When MgAg2SiTe4 (I-42m) (temp. 300 K) is calculated with r²SCAN+rVV10, the phonon frequency below which 50% of the heat is carried for a grain size of 100 nm is 39 cm^-1 and the phonon frequency below which 90% of the heat is carried for a grain size of 100 nm is 95 cm^-1.